Simulation summary

* CSiO4 in #216: r2SCAN meta-GGA formation energy -1.81 eV per atom
* Nb3W3C5 in #8: DFT (PBE) formation energy -0.28 eV per atom
* Ga5As2Sb3 in #160: TPSS (remark: doubtful: it includes the strain energy of another functional's geometry) formation energy -0.18 eV per atom
* BiSbSe3 in #8: PBE+D3(BJ) formation energy -0.29 eV per atom
* Pb2LaTaO6 in #123: DFT (PBE) formation energy -1.98 eV per atom
* La2PbHfO6 in #123: MACE-MPA-0 (machine-learned potential) formation energy -2.55 eV per atom
* V2Mn2AlB3 in #194: DFT (PBE) formation energy -0.32 eV per atom
* W4Ag in #87: DFT (PBE) formation energy 0.48 eV per atom
* HfV3S4O4 in #65: r2SCAN meta-GGA (remark: doubtful: it includes the strain energy of another functional's geometry) formation energy -1.84 eV per atom
* ZrMoMn in #38: DFT (PBE) formation energy -0.12 eV per atom
* AlB5Sb6 in #187: DFT-LDA (remark: doubtful: it includes the strain energy of another functional's geometry) formation energy 0.99 eV per atom
* TaV3O8 in #38: r2SCAN meta-GGA (remark: doubtful: it includes the strain energy of another functional's geometry) formation energy -2.69 eV per atom
* Ag2CdVF7 in Imma: PBE+U formation energy -2.28 eV per atom
* Sn3TeSe5 in #157: DFT (PBEsol) formation energy -0.30 eV per atom
* NbW2ReS8 in Pmm2: DFT-LDA (remark: doubtful: it includes the strain energy of another functional's geometry) formation energy -1.06 eV per atom
* L12 PtNi3 in Pm-3m: DFT (PBE) formation energy -0.07 eV per atom
* Cs2SnBr3I3 in #42: DFT (PBE) (remark: doubtful: it includes the strain energy of another functional's geometry) formation energy -1.19 eV per atom
* Hf2TiMoO8 in #10: DFT (PBE) formation energy -2.93 eV per atom
* SrCaTi2O6 in #44: rSCAN (remark: doubtful: it includes the strain energy of another functional's geometry) formation energy -3.42 eV per atom
* TiMo in #65: optB88-vdW formation energy -0.11 eV per atom
* SiSnO4 in #65: r2SCAN+D3(BJ) formation energy -2.29 eV per atom
* ScTe in #225: PET-OMat-S (machine-learned potential) formation energy -1.10 eV per atom
* Ge5SiN8 in #82: rev-vdW-DF2 formation energy -0.24 eV per atom
* MnMoGe2 in #4: MACE-MPA-0 (machine-learned potential) formation energy -0.16 eV per atom
* Sc4Fe2InAl in #47: LAK (remark: doubtful: it includes the strain energy of another functional's geometry) formation energy -0.10 eV per atom
* TiPt2NiSi4 in #6: DFT (PBE) formation energy -0.55 eV per atom
* MgSrO4 in #97: DFT (PBEsol) formation energy -1.54 eV per atom
* Zr10AlGaPb6 in P-31m: r2SCAN meta-GGA formation energy -0.50 eV per atom
* T2-Ta5B2Si in #140: DFT-LDA (remark: doubtful: it includes the strain energy of another functional's geometry) formation energy -0.69 eV per atom
* In5Al2GaTe8 in C2: DFT (PBEsol) formation energy -0.28 eV per atom
* Mg2ZnO3 in #12, 50% unlike-species pairs, C2/m ordering: MACE-MPA-0 (machine-learned potential) formation energy -2.37 eV per atom
* CdMnTe2 in P4/mmm: r2SCAN meta-GGA (remark: not the ground state; doubtful: it includes the strain energy of another functional's geometry) formation energy -0.42 eV per atom